DFT results

Compound & Symmetry & Method & net spin moment [μ_B/atom] \\
\hline
wurtzite TlP & - & HSE & 0.00 \\
NaSrTi2VSiO10 & C2 & r²SCAN & 0.00 \\